PdAu2 (C2/m), -1.2% uniaxial strain along [010] by r2SCAN meta-GGA -> volume 17 Å³/atom
GeTi2C2Sn (I-4m2) by r2SCAN meta-GGA -> density of states within about 0.2 eV of the Fermi level 0.689 states/eV per atom